Computed values

| compound | system | method | remark | CTL (0/-1) referenced to the valence band edge, cell volume changed hydrostatically by +1.5% [eV] | ε(0/-1) − E_VBM at +2% biaxial (001) strain [eV] |
|---|---|---|---|---|---|
| corundum (aluminium oxide) | La dopant on an Al site neighboring a La dopant on an Al site, most favourable atomic arrangement for each defect charge | HSE06 | the supercell may bias an open shell's anisotropy; a charge isn't stable at this strain; not checked against measurements | 7.974 | 7.847 |